Computed values

triclinic Ga2NbNi8Ti (P-1, triclinic) / BEEF-vdW / TiNi4Ga–NbNi4Ga mixing energy (C2/m endmembers as reference): -0.135 meV/atom